Computed values

crystal  symmetry  functional  softest optical mode frequency at q = 0 (negative if unstable) [cm⁻¹]
strontium bismuth sulfide (Sr₄Bi₂S)  #139  DFT (r2SCAN)  15.71
Co-Ag-Ni compound Co₂Ag₂Ni  #107  PET-OMat-S (machine-learned potential)  77.73